DFT results

When Si on W's site in amorphous W2N (mean over sites) is calculated with r2SCAN (remark: not checked against measurements; a learned potential made the glass; some hops end in hardly any well; some hops differ from the host atom's; sites were chosen for an easy hop of the host's atom), the Q − Q<sub>self</sub> for the vacancy hop, with W as the self-diffusing atom (barrier difference less binding) is -0.41 eV.
We ran RPBE on r2SCAN geometries on Ag substituting for W in amorphous WSi<sub>2</sub> (site-averaged) (remark: not checked against measurements; a learned potential made the glass; other atoms move most in some hops; some hops end in hardly any well; some hops differ from the host atom's; sites were chosen for an easy hop of the host's atom) and found that its Q − Q<sub>self</sub> for the vacancy hop, with W as the self-diffusing atom (barrier difference less binding) is -1.88 eV.
We ran RPBE on r2SCAN geometries on Au substituting for W in amorphous WN (site-averaged) (remark: not checked against measurements; a learned potential made the glass; some hops differ from the host atom's; only 1 site gave a value; sites were chosen for an easy hop of the host's atom) and found that its Q − Q<sub>self</sub> for the vacancy hop, with W as the self-diffusing atom (barrier difference less binding) is -0.98 eV.
When Ge substituting for W in amorphous WN (site-averaged) is calculated with PBEsol on r2SCAN geometries (remark: not checked against measurements; a learned potential made the glass; some hops don't start from their lowest state; only 1 site gave a value; sites were chosen for an easy hop of the host's atom), the Q − Q<sub>self</sub> for the vacancy hop, with W as the self-diffusing atom (barrier difference less binding) is -1.36 eV.
When Ir substituting for W in amorphous W<sub>36</sub>Si<sub>14</sub>N<sub>50</sub> (site-averaged) is calculated with RPBE on r2SCAN geometries (remark: not checked against measurements; a learned potential made the glass; some hops don't start from their lowest state; some hops end in hardly any well; only 2 sites gave a value; sites were chosen for an easy hop of the host's atom), the Q − Q<sub>self</sub> for the vacancy hop, with W as the self-diffusing atom (barrier difference less binding) is -0.02 eV.